LAK on r2SCAN geometries predicts that an In atom (neighbours O at 2.10, 2.13, 2.18, 2.23 and 2.39 Å; nearest metal In at 3.17 Å; 2.09 Å from the defect) at an O vacancy holding one H (charge 0; as H on metal; the missing O was bonded to 2 In and 1 Zn; nearest metals In at 1.9 Å, In at 2.1 Å, Zn at 2.1 Å, Ga at 3.3 Å and Zn at 3.4 Å) in amorphous phase of InGaZnO₄ (3 K/ps quench) (remark: a learned potential made the glass; it may ionize in a larger cell; this form is never the stable one in HSE06) has a s-like net spin within the atom's PAW radius of 0.053 electrons, a p-orbital spin population in the atom's PAW sphere of 0.027 electrons and a nd↑ − nd↓ in the atom's PAW sphere of 0.004 electrons.